Computed values

## CaKRbSb2Sr (No. 25)
optB88-vdW results
enthalpy of mixing ΔH_mix from the P4mm end members RbKCa2Sb2 and RbKSr2Sb2: 10.43 meV per atom